Calculated properties

Crystal	Symmetry	System	Functional	Remark	Result
rhombohedral Al$_2$Ga$_3$N$_4$As	#160	-	LDA	doubtful	electronic density of states near the Fermi level (within about 0.2 eV) 0.109 states/eV per atom
tetragonal SnSrGe$_2$	#123	P = 0.5 GPa	r2SCAN	doubtful	electronic density of states near the Fermi level (within about 0.2 eV) 0.496 states/eV per atom; ⟨v$_F$⟩ 6.031 10⁵ m/s
hexagonal Ir$_3$Ti$_3$GeSi$_2$	#174	(0001) in-plane biaxial strain of +2%	PBEsol	-	electronic density of states near the Fermi level (within about 0.2 eV) 0.874 states/eV per atom; elastic strain energy 13.89 meV/atom; average in-plane stress (σ$_{xx}$ + σ$_{yy}$)/2 (tensile > 0) 7.495 GPa
hexagonal AlTi$_2$N	#194	(0001) in-plane biaxial strain of -2%	BLYP	-	electronic density of states near the Fermi level (within about 0.2 eV) 0.460 states/eV per atom